DFT results

amorphous form of InGaZnO₄, Ga atom (bonded to 4 O; to 5 O without the defect; 2.88 Å from the defect) at interstitial H (charge -1; as a hydroxyl; nearest metals Zn at 2.2 Å, Zn at 2.4 Å, In at 2.8 Å, Ga at 2.9 Å and Zn at 3.1 Å) | LAK on r²SCAN geometries (remark: such values missed their lab check; a learned potential made the glass; metals trap two of the electrons, and in HSE06 such forms are almost never as stable as charge +1; includes a lasting rearrangement of the glass) | nuclear quadrupole coupling constant C_Q of ⁷¹Ga: 5.7 MHz